We ran optB88-vdW//rev-vdW-DF2 on the elementary step AlHF2* → AlF2* + H* at the Al/Rh-terminated (110) surface of RhAl (remark: this method puts whole depositions too far uphill) and found that its energy of reaction with all species adsorbed separately is 0.01 eV. We ran RPBE//rev-vdW-DF2 on CH3C(CH)C(CH2)CH3 adsorbed on Ru/Si-terminated CsCl-type RuSi(110) (remark: the same calculation in rev-vdW-DF2 missed its lab check) and found that its E_f (vs. CH4(g), H2(g)) is 7.17 eV. We ran G0W0 from r2SCAN + r2SCAN relaxation energies on the point defect Cu(Sr) in cubic SrTiO3 (remark: less sure for a partly filled d or f shell; the host's gap is unsure; a doubtful quasiparticle; not converged with the cell's size; not checked against measurements) and found that its transition level ε(−1/0) measured from the VBM is 2.69 eV. When Al substituting for Ru at the (110) antiphase boundary in RuAl in Pm-3m (displacement vector 1/2[1-11], after lateral displacement from the ideal structure) is calculated with DFT (r2SCAN), the Bader charge of Al at the site nearest the fault plane is 1.32 e, the nearest-neighbour distance of Al at the site closest to the fault plane is 2.617 angstrom, the QTAIM charge of Al at a site remote from the fault is 0.81 e, the shortest bond length of Al in the bulk-like region away from the fault is 2.715 angstrom and the defect relaxation volume away from the fault, in the bulk-like region is 2.9 Å^3.